Q: What does LC-ωPBE-D3(BJ)/SMD//B3LYP-D4 give for the aqueous cleavage of the Ge-Si bond of GeH2(SiH3)-SiH3 (a cluster model of SiGe) by F⁻ (4 further explicit waters, etchant at 1 mol/L, direct path with no adduct) (remark: this method missed its lab check; the change with temperature is unreliable; ωB97M-V's barriers for Ge and SiGe are far above those from measured etch rates)?
A: The common logarithm of the transition-state theory (TST) rate per bond per second in 1 molar etchant at 80 °C is -15.6.

Task: estimate the r2SCAN+rVV10 result for the etch step *AsH2 + *AsH → *As + AsH3(g) (AsH3 forming from AsH2 and a neighbouring AsH; once the site has reacted with 3 HCl) on bare (110) surface of In0.5Ga0.5As (1.46 nm² surface cell) (remark: the alloy is an ordered stand-in; the initial surface may have a lower form; the saddle covers only a later part of the step).
Answer: ΔZPE‡ -0.10 eV

Task: estimate the r2SCAN on HSE06 geometries result for the complex formed by carbon substituting for oxygen and lanthanum substituting for aluminum in α-alumina (charge +1, spin 1/2, about C1 symmetry, nucleus: Al with 5 O at 1.83 to 1.98 Å and 1 C at 2.26 Å, 2.26 Å from the atom with the most spin) (remark: this charge is never the stable one).
Answer: ²⁷Al nuclear quadrupole coupling constant (NQCC) -2.80 MHz and net spin within the atom's Voronoi cell 0.056 electrons

Task: estimate the HSE06 result for oxygen vacancy (V_O) in the vicinity of the GeO2/Ge(110) interface (depth 5.2 Å from interface 1 into amorphous GeO2, site bonded to 2 Ge, EF at VBM(Ge), relative to gas-phase O2 molecules) (remark: one site in one model; not checked against measurements).
Answer: E_f (q = +2) 5.21 eV, E_f (q = +1) 4.90 eV and E_f (q = 0) 3.24 eV

Q: What does PBEsol on HSE06 geometries give for F on O's site next to Zr on La's site in hexagonal La2O3 (P-3m1) (charge +1, spin 1/2, on the O site with 6 La at a mean 2.73 Å, about C1 symmetry, nucleus: La with 7 O at 2.34 to 2.78 Å, 6.39 Å from the atom with the most spin)?
A: The net spin within the atom's Voronoi cell is 0.006 electrons.

Q: What does r2SCAN+rVV10 give for a single Ag adatom on Pt(111) under 3% of biaxial tension (remark: not checked against measurements; the slab's magnetism may be an artefact)?
A: The lowest hopping diffusion barrier is 0.147 eV.

Task: estimate the r2SCAN + T-matrix and Boltzmann transport result for sodium substituting for gallium in ZnInGaO4 (indium gallium zinc oxide) (R3m) (ordered model, q = -2, n_def = 1×10²⁰ cm⁻³, without phonon-carrier scattering) (remark: this method missed its lab check on dopants that give free carriers; the defect's scattering is probably a little low; the real, disordered material conducts heat much less well).
Answer: mean phonon scattering rate at 1.5 THz due solely to defect-induced IFC changes 2.3 ns⁻¹

Q: What does r2SCAN on HSE06 geometries give for the complex formed by fluorine substituting for oxygen and yttrium substituting for hafnium in polar orthorhombic hafnium oxide (Pca21) (charge +1, spin 1/2, on the O site with 3 Hf at a mean 2.10 Å, about C1 symmetry, nucleus: O with 3 Hf at 2.09 to 2.17 Å, 2.7 Å from the atom with the most spin) (remark: the electron may be partly the host's own)?
A: The ¹⁷O quadrupole coupling constant is 0.90 MHz and the net spin within the atom's Voronoi cell is 0.060 electrons.

Q: What does r2SCAN give for an O atom (bonded to 5 Zn at 1.97 to 2.46 Å) in amorphous In-Zn oxide (In:Zn = 1:5) (defect-free, quenched sample 4) (remark: such values missed their lab check; a learned potential made the glass)?
A: The ¹⁷O C_Q is 1.83 MHz and the electric-field-gradient (EFG) asymmetry η is 0.83.

Q: What does r2SCAN-D4/SMD//B3LYP-D4 give for the Ge-Si hydrolysis step in acidic wet etching of SiGe (modeled by the GeH(OH)2-SiH3 cluster) with aqueous H3O⁺ (3 additional explicit water molecules, 1 M etchant, dissociative pathway) (remark: this method missed its lab check; probably too high, as the hydronium must stay beside the bond; ωB97M-V's barriers for Ge and SiGe are far above those from measured etch rates)?
A: The activation free energy at 25 °C (largest rise from the reactants or any earlier minimum) is 186.8 kJ mol⁻¹ and the common logarithm of the transition-state theory (TST) rate per bond per second in 1 molar etchant at 25 °C is -19.9.

Q: What does PBE0-D3(BJ)/SMD//B3LYP-D4 with no outer waters and a literature proton hydration energy give for [WF4(OH)(H2O)](aq) + e⁻ ⇌ [WF4(OH)(H2O)]⁻(aq) (remark: the same calculation in ωB97M-V/SMD missed its lab check; the method's mean absolute error on like measurements is 0.38 V)?
A: The standard reduction potential vs. SHE is -0.47 V.

Q: What does HSE06 on r2SCAN geometries give for a Ga atom (bonded to 5 O; 3.82 Å from the defect) at an O vacancy (charge 0; the missing O was bonded to 3 Ga; nearest metals Ga at 1.5 Å, Ga at 1.7 Å, Ga at 1.9 Å, Ga at 3.6 Å and Ga at 3.6 Å) in a-InGaO (In:Ga = 1:5) (remark: such values missed their lab check; a learned potential made the glass)?
A: The ⁷¹Ga quadrupolar coupling constant C_Q is -19.7 MHz.